Computed values

Task: estimate the DD-PBE0 on HSE06 geometries result for molybdenum at a substitutional site in diamond cubic silicon (charge -1, spin 1/2, about D2d symmetry, nucleus: Si with 4 Si at 2.35 to 2.36 Å, 3.87 Å from the atom with the most spin, mean of 4 alike) (remark: the isotropic part lacks core polarization).
Answer: isotropic ²⁹Si hyperfine coupling a -37.5 MHz and axial ²⁹Si hyperfine coupling b (A∥ = a + 2b) -2.11 MHz

Q: What does r²SCAN+rVV10 on r²SCAN geometries give for an extra Ga atom in amorphous silicon oxycarbide with 9% C and no H (charge +3, Fermi level at mid-gap, mean over cells' lowest sites) (remark: not checked against measurements; the glass is a bond-switching model)?
A: The solution energy (against bulk Ga) is 5.93 eV and the solution energy (against a free Ga atom) is 2.90 eV.

Q: What does ωB97M-V//r²SCAN+rVV10 give for the reaction Hf(CH3COO)* + F* + CH3COOH(g) → Hf(CH3COO)2* + HF(g) at a top Hf atom (originally bonded to already come out onto the surface, 6.3 Å from its site, and has 6 F) on surface-fluorinated monoclinic HfO2(-111) (F coverage: 18.3 atoms/nm²) (rebuilt surface, 1.31 nm² simulation cell) (remark: not checked against measurements; a state may be metastable; crowded by its periodic images; the surface has many rebuilt forms, and lower ones may exist; the surface is metastable, as it has a lower form)?
A: The reaction energy of the ligand's uptake is -0.58 eV.

Q: What does HSE06 give for a vacancy on the aluminum sublattice in wurtzite aluminum nitride in P6_3mc (charge -2, spin 1/2, about Cs symmetry, nucleus: Al with 4 N at 1.80 to 1.93 Å, 4.98 Å from the atom with the most spin, mean of 2 alike)?
A: The quadrupole coupling eQVzz/h of ²⁷Al is -9.88 MHz, the field-gradient asymmetry η is 0.17 and the net spin on the atom (in its Voronoi cell) is 0.001 electrons.

Task: estimate the DD-RSH-CAM result for silver in an interstitial position in ordered In0.125Al0.875N in Cm (alloy with ordered site occupancies).
Answer: distance from the Ag atom to its nearest neighbour, N (charge +2) 2.07 Å, distance from the Ag atom to its nearest neighbour, N (charge +1) 2.04 Å and distance from the Ag atom to its nearest neighbour, N (charge -1) 2.12 Å

Q: What does ωB97M-V/SMD//B3LYP-D4 with 12 explicit outer waters give for the reaction of [Ga(C2H7NO)(H2O)4]³⁺ with C2H7NO in water to yield [Ga(C2H7NO)(C2H8NO)(OH)(H2O)2]³⁺ and H2O (ligand, in any protonation state: ethanolamine) (remark: this method missed its lab check; the method's mean absolute error on like measurements is 1.8 log units)?
A: The log10 of the binding constant at 25 °C is 3.3 and the standard Gibbs energy of reaction at 25 °C is -18.8 kJ/mol.

Q: What does r²SCAN + spin-orbit coupling give for Sr2Nb5O9 in P4/mmm (r²SCAN geometry)?
A: The product ρλ of resistivity and mean free path (constant mean free path, along a) is 21.4 ×10⁻¹⁶ Ω m², the product ρλ of resistivity and mean free path (constant mean free path, along c) is 143 ×10⁻¹⁶ Ω m² and the product ρλ of resistivity and mean free path (constant mean free path, from the conductivity's mean over directions) is 29.9 ×10⁻¹⁶ Ω m².

Q: What does DD-PBE0 on HSE06 geometries give for a vacancy on the lanthanum sublattice in hexagonal lanthanum oxide (charge -2, spin 1/2, about Cs symmetry, nucleus: La with 8 O at 2.34 to 2.88 Å, 2.75 Å from the atom with the most spin) (remark: this charge is never the stable one; the state is in doubt; the isotropic part lacks core polarization)?
A: The isotropic ¹³⁹La hyperfine coupling a is -21.5 MHz and the axial ¹³⁹La hyperfine coupling b (A∥ = a + 2b) is -1.52 MHz.

Task: estimate the HSE06 ΔSCF on r²SCAN geometries result for an O atom (of a hydroxyl; neighbours In at 2.14 Å (which has 5 O), In at 2.20 Å (6 O), Zn at 2.47 Å (5 O); H at 0.994 Å; 0.99 Å from the defect) at interstitial H (charge +1; as a hydroxyl; nearest metals In at 2.5 Å, In at 2.7 Å, In at 2.7 Å, Zn at 2.8 Å and Zn at 3.0 Å) in amorphous In-Ga-Zn-O (In:Ga:Zn = 5:1:6) (remark: a learned potential made the glass; without the cell's charged background, about 0.2 eV higher per unit of positive charge).
Answer: core-level O 1s binding-energy shift (relative to its element's mean in the defect-free film) 1.20 eV

Task: estimate the HSE06 on r²SCAN geometries result for an In atom (with a share of the trapped electrons; neighbours O at 2.04, 2.08, 2.20 and 2.22 Å; nearest metal Zn at 2.64 Å; 2.11 Å from the defect) at an O vacancy (charge 0; the missing O was bonded to 3 In and 1 Zn; nearest metals Zn at 1.7 Å, In at 2.1 Å, In at 2.1 Å, In at 2.6 Å and In at 3.5 Å) in amorphous In-Ga-Zn-O (In:Ga:Zn = 2:1:1) (remark: such values missed their lab check, which had only other elements; a learned potential made the glass).
Answer: quadrupole coupling C_Q of ¹¹⁵In 217 MHz and field-gradient asymmetry η 0.19

Q: What does binary-encounter-Bethe (BEB) theory on Hartree-Fock orbitals with an ωB97M-V threshold give for gaseous ZrCl2(NMe2)2 (name: dichlorobis(dimethylamido)zirconium) (remark: not checked against measurements; Hartree-Fock's electronic state may differ from DFT's)?
A: The total electron-impact ionization cross section at 10 eV is 0.245 Å², the total electron-impact ionization cross section at 12 eV is 0.802 Å², the total electron-impact ionization cross section at 15 eV is 3.12 Å², the total electron-impact ionization cross section at 20 eV is 8.55 Å², the total electron-impact ionization cross section at 30 eV is 16.5 Å² and the total electron-impact ionization cross section at 50 eV is 23.3 Å².

Task: estimate the HSE06 on r²SCAN geometries result for an O atom (bonded to 2 Ga and 1 Zn; 3.05 Å from the defect) at an O vacancy holding two H (charge +2; as one H on metal and a hydroxyl; the missing O was bonded to 3 Ga; nearest metals Ga at 1.6 Å, Ga at 2.0 Å, Ga at 2.3 Å, Zn at 3.1 Å and Ga at 3.2 Å) in amorphous oxide of Ga and Zn in the atomic ratio 2:1 (remark: such values missed their lab check; a learned potential made the glass).
Answer: quadrupole coupling C_Q of ¹⁷O 4.84 MHz

Task: estimate the r²SCAN+rVV10 result for wz-AlN:Zn,Hf with 8.33% Zn and 8.33% Hf as percentages of all cation sites ((0001)-oriented film at 0% biaxial strain, single Al40Zn4Hf4N48 special quasirandom structure).
Answer: mean Born effective charge of Al (perpendicular to c) 2.58 e, mean Born effective charge of Al (along c) 2.73 e, mean Born effective charge of Zn (perpendicular to c) 1.80 e, mean Born effective charge of Zn (along c) 1.98 e, mean Born effective charge of Hf (perpendicular to c) 3.51 e and mean Born effective charge of Hf (along c) 4.19 e

Q: What does rev-vdW-DF2 give for the splitting of surface-bound NH into hydrogen and nitrogen adatoms on the (110) face of molybdenum already carrying 7.1 NH per square nanometer (simulation cell of 1.12 nm² in the surface plane) (remark: the layer has a lower arrangement that the search missed; the layer rearranges into a higher form than its reference, and a lower one may exist; the search may have missed a lower arrangement of the layer)?
A: The N-H distance in the transition state (breaking bond) is 1.42 Å, the magnitude of the transition state's imaginary frequency (rigid slab) is 1299 cm-1, the net Bader charge on the adsorbate in the transition state is -1.19 e and the zero-point correction to the forward barrier is -0.17 eV.

Task: estimate the HSE06 result for O_i defect in a TiN(001)/a-Ta2O5/TiN(001) capacitor stack with an added O areal density of 5.2 nm⁻² (in the electrode, 2.3 Å from interface 1, 8.6×10¹³ cm⁻²) (remark: one site in one model; the defect moves or rebonds away from this site; includes a wider rearrangement of the stack; only its sign was checked against measurements).
Answer: shift of the electron barrier (positive if the effective work function rises) -0.06 eV

Q: What does transition-state theory on r²SCAN+rVV10 give for the reaction O-H* + Ru(tmm)(CO)3 → O-Ru(CO)3(tmm·H)* (Ru(tmm)(CO)3 = tricarbonyl(trimethylenemethane)ruthenium) on native oxide of molybdenum, modeled as amorphous MoO3 with 4.1 OH per nm² (10 Pa gas pressure, 1.46 nm² cell) (remark: this method missed its lab check on sticking probabilities; one patch of a glass that a learned potential made; the product can fall back, so it assumes a further step that takes 1 s)?
A: The log10 of the net rate per site in s⁻¹, ignoring competing reactions (150 °C) is -1.0, the log10 of the net rate per site in s⁻¹, ignoring competing reactions (250 °C) is -1.6, the log10 of the net rate per site in s⁻¹, ignoring competing reactions (350 °C) is -3.5 and the log10 of the net rate per site in s⁻¹, ignoring competing reactions (450 °C) is -4.8.

Task: estimate the PBEsol result for La,Si-codoped polar orthorhombic (Pca2_1) HfO2 with La on 6.25% and Si on 3.12% of the cation sites and compensating vacancies on 1.56% of the O sites (0 GPa, Hf29La2SiO63 quasirandom supercell, single configuration) (remark: not checked against measurements; a more distorted form of the stress-free polar phase is lower).
Answer: Hill bulk modulus 203 GPa and Hill shear modulus 93 GPa

Q: What does BEEF-vdW on rescaled rev-vdW-DF2 geometries give for one W-for-Al substitution 1.1 Å deep in Al3Ta(110) with Al termination (remark: the same calculation in rev-vdW-DF2 missed its lab check on pure metals)?
A: The substitution energy (W taken from solid W, Al returned to solid Al) is 1.35 eV and the segregation energy (from the like site 4.0 Å deep, negative if this site is favored) is -0.26 eV.

Task: estimate the r²SCAN+rVV10 result for the band of the rock of SiH3 bonded to Si (2 modes per cell) at the reacting site after the step Si2H6(g) → Si2H5* + H* (at neighbouring atoms of two dimers in one row (bare Ge and bare Ge)) on germanium (001) (clean, 2x1 reconstruction) (lateral cell size 2.6 nm²) (remark: the product may have lower forms).
Answer: harmonic wavenumber of the band's lowest mode 488 cm-1, harmonic wavenumber of the band's highest mode 511 cm-1, harmonic wavenumber (as seen by a field normal to the surface) 489 cm-1 and harmonic wavenumber (as seen by a field parallel to the surface) 510 cm-1

Q: What does scalar-relativistic r²SCAN give for an isolated Nb⁰–Ta⁰ atom pair (lowest-energy electronic solution found, head-on encounter, energy as ECM) (remark: not checked against measurements; lacks spin-orbit coupling, which matters here)?
A: The distance of closest approach (at 1 eV) is 1.701 Å, the distance of closest approach (at 3 eV) is 1.650 Å, the distance of closest approach (at 10 eV) is 1.532 Å, the distance of closest approach (at 30 eV) is 1.368 Å and the distance of closest approach (at 100 eV) is 1.146 Å.

Task: estimate the HSE06-D3(BJ)//r²SCAN+rVV10 result for the reaction C5H7O2* + H* → Hacac at a full inhibitor layer of acetylacetone (enol) (bound by Hacac + OH* → C5H7O2* + H2O; 2.8 per nm²) on Cu2O(100) with 5.6×10¹⁴ cm⁻² bridging OH (copper native oxide model) (lateral cell area: 1.43 nm²) (remark: r2SCAN+rVV10 missed its lab check on layers' densities and losses; the saddle may be that of another motion).
Answer: activation barrier 2.37 eV

Task: estimate the r2SCAN result for the jump of one matrix aluminum atom into an adjacent vacant aluminum site in Al6Re in Cmcm (Al(8e) → equivalent Al(8e), d = 2.66 Å, jump vector (0.35, 0, 0) in units of a, b, c) (remark: not checked against measurements).
Answer: energy barrier 0.30 eV

Q: What does r²SCAN + spin-orbit coupling + Boltzmann transport with a constant relaxation time give for YRhSi in Pnma (r2SCAN cell and atomic positions, with c > a > b) (remark: the same calculation in r2SCAN missed its lab check on Hall coefficients for a constant mean free path)?
A: The ordinary weak-field Hall coefficient at 295 K (negative if electron-like) (field along a) is 1.62 ×10⁻¹⁰ m³/C, the ordinary weak-field Hall coefficient at 295 K (negative if electron-like) (field along b) is 2.08 ×10⁻¹⁰ m³/C, the ordinary weak-field Hall coefficient at 295 K (negative if electron-like) (field along c) is -3.34 ×10⁻¹⁰ m³/C and the ordinary weak-field Hall coefficient at 295 K (negative if electron-like) (averaged over directions) is 0.119 ×10⁻¹⁰ m³/C.

Q: What does HSE06 give for platinum adatom on a free-standing trigonal-prismatic (2H) MoS2 monolayer (remark: such sites, shapes and spins missed their lab check)?
A: The height of the Pt atom above the sheet's outer atomic plane (charge 0) is 1.23 Å, the Bader charge of the Pt atom (charge 0) is 0.05 e, the net spin moment (charge -1) is 1 μB, the distance from the Pt atom to its nearest neighbour, S (charge -1) is 2.29 Å, the height of the Pt atom above the sheet's outer atomic plane (charge -1) is 1.30 Å and the Bader charge of the Pt atom (charge -1) is -0.11 e.

Task: estimate the PBEsol + Boltzmann transport with a constant mean free path result for Y2Mo3Si4 in P21/c (r2SCAN structure, axes c < a < b) (remark: the same calculation in r2SCAN missed its lab check).
Answer: apparent carrier density from the size of the mean Hall coefficient at 295 K 0.512 ×10²² cm⁻³ and Hall mobility at 295 K per nm of mean free path 2.56 cm²/(V s)

Q: What does ωB97M-V/SMD//B3LYP-D4 give for the aqueous cleavage of the Si-N bond of Si(CH2SiH3)(OH)2-NHSiH3 (a cluster model of SiCN) by F⁻ (3 further explicit waters, etchant at 1 mol/L, associative path) (remark: this method missed its lab check; in ωB97M-V/SMD it lies below a neighboring minimum, so is no barrier from that side)?
A: The Gibbs energy of the third transition state relative to the separated reactants (Si-N breaks and H transfer, 25 °C) is 62.0 kJ/mol.

Q: What does rev-vdW-DF2//r²SCAN+rVV10 give for the reaction OH* + MeSO3H → O3SMe* + H2O (surface group's replacement) on hydroxylated β-Ga2O3(010), with 5.8 terminal OH and 5.8 bridging OH per nm² (1.37 nm² cell) (remark: not checked against measurements; no saddle was found; the barrier from the intact adsorbed state is unknown)?
A: The overall barrier (largest rise from any state to a later one, desorption included) is 0.69 eV.

Task: estimate the r2SCAN result for interstitial nitrogen diffusion in cubic boron arsenide in F-43m (path: the lowest for long-range travel, charge -1) (remark: a rival form or path lies close; not checked against measurements).
Answer: lowest principal value of the saddle's elastic dipole less the ground state's orientation average (positive if it expands the crystal) -9.4 eV, middle principal value of the saddle's elastic dipole less the ground state's orientation average (positive if it expands the crystal) -0.2 eV and highest principal value of the saddle's elastic dipole less the ground state's orientation average (positive if it expands the crystal) 12.0 eV

Q: What does PBEsol on rescaled r²SCAN geometries give for a free-standing [10-10] nanowire (d = 0.57 nm) of tantalum nitride (TaN) in P-6m2 (longitudinal transport at 300 K, one 12-atom Ta6N6 unit per period) (remark: not checked against measurements; run without spin, though it may be magnetic)?
A: The ballistic conductance (Fermi level shifted by -0.2 eV) is 1.87 G₀, the ballistic conductance (Fermi level shifted by -0.1 eV) is 0.543 G₀, the ballistic conductance (Fermi level shifted by +0.1 eV) is 0.507 G₀ and the ballistic conductance (Fermi level shifted by +0.2 eV) is 1.96 G₀.

Q: What does ωB97M-V//ωB97X-D3(BJ) give for gaseous InMe(NCO) (name: (isocyanato)(methyl)indium)?
A: The change in the cation's energy on relaxing from the neutral's geometry is -1.10 eV and the change in the anion's energy on relaxing from the neutral's geometry is -0.42 eV.

Q: What does PBEsol ΔSCF on HSE06 geometries give for a Si atom (bonded to 4 Si at 2.32 to 2.38 Å; 1.8 Å into the Si from the Si/SiO2 interface at the channel's lower face) in a stack of Hf0.5Zr0.5O2/SiO2 on Si(001) (remark: atoms' shifts narrowly missed their lab check; one small model of the interface; the frozen core made Si's shifts 12% too large in test molecules)?
A: The core-level Si 2p binding-energy shift (relative to the mean line inside the Si) is -0.16 eV, the initial-state part of the Si 2p shift (relative to the mean line inside the Si) is -0.26 eV and the final-state (screening) part of the Si 2p shift (relative to the mean line inside the Si) is 0.10 eV.

Task: estimate the B3LYP-D4/C-PCM with no outer waters result for the aqueous [Ti(C4H5O4)(OH)3(H2O)] complex (distorted octahedral, singlet, ligand bound by 2 carboxyl O, protonated at carboxyl O; ligand, in any protonation state: succinate).
Answer: shortest bond length from Ti to the ligand's carboxyl O 2.116 Å, longest bond length from Ti to the ligand's carboxyl O 2.196 Å, shortest bond length from Ti to hydroxide 1.827 Å, longest bond length from Ti to hydroxide 1.838 Å and bond length from Ti to water 2.244 Å